Calculated properties

At the r2SCAN level, Y2Ca2O5 (No. 55) shows a formation energy with respect to competing phases of 70 meV/atom and a crystal binding energy relative to isolated atoms of 6.47 eV/atom.